[DFT (r2SCAN)] CsCl-type iron rhodium, (100) surface plane, outermost layer a half-occupied layer of Fe, subsurface Rh: magnetization integrated within the sphere around each topmost Fe atom = 3.46 μ_B, magnetization integrated within the sphere around each topmost Rh atom = 1.08 μ_B
[DFT (r2SCAN)] LaFe4Al8 in I4/mmm, (100) surface plane, outermost layer LaAl4, subsurface Al: workfunction = 3.92 eV
[r2SCAN+rVV10] BaAg2SiSe4 in I-42m, (101) surface, ending in half a plane of Ba over Se: tensile surface stress τ averaged over in-plane directions = 0.5 N/m
[r2SCAN with HSE06 band edges] BaMgAsF in P4/nmm, Nd on Ba's site (remark: further charges may be stable): number of unpaired non-4f electrons (q = +1) = 0.00, number of unpaired non-4f electrons (q = 0) = 1
[hybrid DFT (HSE06)] HZO in Pc, Ga_Hf-Sc_Hf pair, ordered mixed crystal (remark: the host may rearrange around Ga_Hf–Sc_Hf(0)): binding energy (neutral pair from neutral constituents, isolated defects minus complex) = 0.89 eV
[hybrid DFT (HSE06)] h-boron nitride, H_i-H_i pair: (0/-2) defect level above the top of the valence band = 4.88 eV, (0/-2) defect level below the bottom of the conduction band = 0.67 eV
[r2SCAN+rVV10 with HSE06 band edges] Bi4GeTe7 in P-3m1, Vac_Te, defect at 2d (1/3, 2/3, 0.65), optimal synthesis conditions for its formation (remark: further charges may be stable): defect formation energy ΔHD,q (q = 0, EF = EV) = 1.51 eV, defect formation energy ΔHD,q (q = -1, EF = EV) = 2.29 eV, defect formation energy ΔHD,q (q = -2, EF = EV) = 2.89 eV
[r2SCAN+rVV10 with HSE06 band edges] Ba2MgBiSb in Cmc2_1, Vac_Bi: unpaired-electron count n_unp at a net charge of +2 = 1, unpaired-electron count n_unp at a net charge of +1 = 0.00, unpaired-electron count n_unp at a net charge of 0 = 1
[r2SCAN with HSE06 band edges] YOF in P21/c, F vacancy (remark: further charges may be stable): unpaired-electron count n_unp at a net charge of +1 = 0.00, unpaired-electron count n_unp at a net charge of 0 = 1, unpaired-electron count n_unp at a net charge of -1 = 0.00
[DFT (r2SCAN)] ErPdSn in P-62m, (10-10) surface plane, outermost layer a half-occupied layer of ErPdSn, subsurface Sn: E_surf = 1.29 J/m^2
[DFT (r2SCAN)] Ta5VC6 in C2/m, neutral Ta vacancy, site 2a at 0 0 0, Ta-rich: unrelaxed E_form = 4.79 eV, net magnetic moment change Δμ = 1.3 μ_B
[CCSD(T) embedded in RPA+] zircon-type hafnium silicate, Cl_i diffusion, q = -1 (remark: In r2SCAN a form with the displaced host atom further from the guest, or the host further rearranged, lies up to 0.6 eV below the lowest compact form; this method missed its lab check): migration barrier along [0 0 1] = 0.07 eV